First-principles data

r²SCAN+rVV10 run on Bi₃LaTe₆ (P2₁/m, monoclinic) finished: minimum bismuth–tellurium bond distance d_min = 2.97 Å, minimum lanthanum–tellurium bond distance d_min = 3.26 Å
r²SCAN+U run on V₁₀Ca₃O₂₅ (P1, triclinic) finished: E(VB) − E(VB−1) in the spin channel of the valence-band maximum = 0.05 eV, ΔE to VB top of opposite spin = 2.21 eV
r²SCAN+rVV10 run on CsZr2Cl7 (P21/m) finished: volume = 27.5 Å^3/atom
r²SCAN run on CuSr₂AsN (P2₁/m, monoclinic) finished: average Bader volume of Sr = 19.3 Å³, average Bader volume of Cu = 17.0 Å³, average Bader volume of As = 35.7 Å³, average Bader volume of N = 18.5 Å³
r²SCAN run on Y₅LaSe₆ (C2/m, monoclinic) finished: R(450 nm) = 18 %, R(550 nm) = 51 %, R(633 nm) = 68 %, R(650 nm) = 70 %
r²SCAN run on RuV₃Ti₂ (R3̄m, rhombohedral) finished: average QTAIM charge of Ti = 1.21 e, average QTAIM charge of V = -0.05 e, average QTAIM charge of Ru = -2.28 e
r²SCAN+U run on WSrLiF₈ (I4̄, tetragonal) finished: effective mass of electrons in the (001) plane = 3.8 mₑ
r²SCAN run on Au₁₃Ge₂ (P1̄, triclinic) finished: DOS(E_F) = 0.26 per eV per atom
r²SCAN+U run on RuFeRaO₆ (P312, trigonal) finished: E(VB) − E(VB−1) in the spin channel of the valence-band maximum = 0.63 eV
r²SCAN+U run on U₂CaRa₃O₉ (P3̄m1, trigonal) finished: electron effective mass = 5.50 mₑ
r²SCAN run on HfIr3B4 (P63/m) finished: calculated E_gap = 0.00 eV
r²SCAN run on AlZr₂Mg (P4/mmm, tetragonal) finished: L* = 77, CIELAB red-green coordinate a* = 0.00, CIE 1976 b* coordinate = 1, chroma C* = 1
r²SCAN run on Ti2NiPt2CuAl2 (P-4m2) finished: average Bader volume of Ti = 9.3 Å³, average Bader volume of Ni = 14.8 Å³, average Bader volume of Pt = 25.8 Å³, average Bader volume of Cu = 14.5 Å³, average Bader volume of Al = 6.7 Å³
r²SCAN run on La2Ni9Ga (Cmmm) finished: modulus of elasticity in shear = 58.8 GPa, Young's modulus (Y) = 155 GPa, Poisson's ratio ν = 0.32, D_calc = 8.49 g/cm3, hydrostatic bulk modulus = 142 GPa, A^U = 0.23
r²SCAN+rVV10 run on AcLi₂KI₆ (R3, rhombohedral) finished: occupied I 5p band center relative to the valence band maximum = -1.07 eV
r²SCAN run on AgCu₃ (P2₁/m, monoclinic) finished: DOS(E_F) = 0.28 per eV per atom